compound & system & functional & remark & result \\
\hline
isolated slab with 8 metal-atom layers built from bulk P42/nmc HfO$_2$ in the (001) orientation & indexed on a 3.6 × 3.6 × 5.2 Å cell, with 2 H2O taken up on each face per 25 Å² cell & LDA on r2SCAN+rVV10 geometries & not checked against measurements; it may have no barrier to the lower form; only metastable & relative energy (references: bulk monoclinic P21/c and free H$_2$O, 0 K) 56.2 meV per cation \\
a free-standing (100) film of 2 cation layers cut from polar orthorhombic (Pca21) Hf0.5Zr0.5O2 & polar axis c, Hf and Zr in alternate planes, with 2 H2O taken up on each face per 26 Å² cell & PBEsol on r2SCAN+rVV10 geometries & not checked against measurements & relative energy (references: bulk monoclinic P21/c and free H$_2$O, 0 K) -94.3 meV per cation; energy of the parent bulk crystal relative to the bulk monoclinic (P21/c) phase 55.2 meV per cation \\
isolated slab with 8 metal-atom layers built from bulk P42/nmc ZrO$_2$ in the (112) orientation & indexed on a 3.6 × 3.6 × 5.2 Å cell, with 5 H2O taken up on each face per 37 Å² cell & one-shot HSE06 on r2SCAN+rVV10 orbitals and geometries & not checked against measurements; it may have no barrier to the lower form; only metastable & relative energy (references: bulk monoclinic P21/c and free H$_2$O, 0 K) -52.9 meV per cation \\